{"compound": "Co3SeSn2O", "space_group": "#160", "method": "GGA-PBEsol", "net magnetic moment [μB per atom]": 0.14}
{"compound": "Sr2RuNbO6", "space_group": "P4/mmm", "method": "LAK", "net magnetic moment [μB per atom]": 0.10}
{"compound": "Y2VN2O2", "space_group": "#187", "system": "P = 2.5 GPa", "method": "optB88-vdW", "net magnetic moment [μB per atom]": 0.10}
{"compound": "FeNiB", "space_group": "#69", "system": "(100)-plane biaxial strain: -1.5%, cell clamped out of plane", "method": "GGA-PBEsol", "remark": "doubtful", "net magnetic moment [μB per atom]": 0.55}
{"compound": "Ba2FeNbO6", "space_group": "#123", "system": "ordered, space group P4/mmm, 67% unlike pairs", "method": "GGA-PBE", "net magnetic moment [μB per atom]": 0.44}
{"compound": "Ba2ZrRuO6", "space_group": "#225", "method": "RPBE", "net magnetic moment [μB per atom]": 0.20}
{"compound": "CrN", "space_group": "P-6m2", "system": "on the lattice of WN", "method": "WC", "net magnetic moment [μB per atom]": 0.35}
{"compound": "Bi2RuFeO6", "space_group": "#146", "system": "-0.5% isotropic strain within the (0001) plane", "method": "GGA-PBEsol", "net magnetic moment [μB per atom]": 0.39}
{"compound": "LaPdFeGe2", "space_group": "#22", "method": "GGA-PBEsol", "net magnetic moment [μB per atom]": 0.00}
{"compound": "InFe3O6", "space_group": "#146", "method": "PBE+U", "net magnetic moment [μB per atom]": 0.50}
{"compound": "MnIrPt4Al2", "space_group": "#166", "method": "GGA-PBE", "net magnetic moment [μB per atom]": 0.52}
{"compound": "BaFe2NbO6", "space_group": "R3", "method": "GGA-PBEsol", "net magnetic moment [μB per atom]": 0.01}
{"compound": "Cs3RbV2F12", "space_group": "#115", "method": "PBE+U", "net magnetic moment [μB per atom]": 0.11}
{"compound": "Co2SiO4", "space_group": "Fd-3m", "method": "GGA-PBE", "net magnetic moment [μB per atom]": 0.86}
{"compound": "Rb3PdCoO4", "space_group": "#63", "method": "PBE+U", "net magnetic moment [μB per atom]": 0.00}
{"compound": "GdPtZn", "space_group": "Pnma", "method": "PBE+U", "net magnetic moment [μB per atom]": 0.00}
{"compound": "MnBiTe3", "space_group": "#12", "system": "under +1.5% shear between [001] and [010]", "method": "rev-vdW-DF2", "net magnetic moment [μB per atom]": 0.00}
{"compound": "TiV2NbO8", "space_group": "#35", "system": "under +1.5% shear between [001] and [100]", "method": "GGA-PBE", "net magnetic moment [μB per atom]": 0.25}
{"compound": "TaVS5", "space_group": "#6", "system": "P = 1 GPa", "method": "GGA-PBEsol", "net magnetic moment [μB per atom]": 0.00}
{"compound": "MnFe2Co4Ni5", "space_group": "#47", "system": "P = 12 GPa", "method": "GGA-PBE", "net magnetic moment [μB per atom]": 1.24}
{"compound": "CaZrFe4", "space_group": "F-43m", "method": "GGA-PBEsol", "net magnetic moment [μB per atom]": 0.91}
{"compound": "CoRu", "space_group": "#221", "system": "at the lattice parameters of CoFe", "method": "GGA-PBEsol", "net magnetic moment [μB per atom]": 0.67}
{"compound": "FeZn2Al3", "space_group": "R-3c", "method": "GGA-PBE", "net magnetic moment [μB per atom]": 0.08}
{"compound": "Sc6Ni7Ga16", "space_group": "#225", "method": "GGA-PBE", "net magnetic moment [μB per atom]": 0.00}